r2SCAN predicts that α-AlKH<sub>4</sub> has a reaction energy for H<sub>2</sub> evolution of 0.50 eV per molecule and a mass of H<sub>2</sub> liberated in step 1 per unit mass of starting material of 2.16 %.
r2SCAN gives Mg<sub>2</sub>FeH<sub>6</sub> (magnesium iron hydride) (Fm-3m) a reaction energy for H<sub>2</sub> evolution of 0.96 eV per molecule and a mass of H<sub>2</sub> liberated in step 1 per unit mass of starting material of 5.47 %.